First-principles data

interstitial F at the asymmetric 52.2° grain boundary (3 -4 0)/(2 -11 10) (Σ75) in bcc Mo, site ranked 3 of 129 from the most stable by a learned potential, 0.67 solute atoms per nm² / RPBE (remark: not checked against measurements) / segregation energy from its most stable site in bulk Mo (negative if bound) -2.57 eV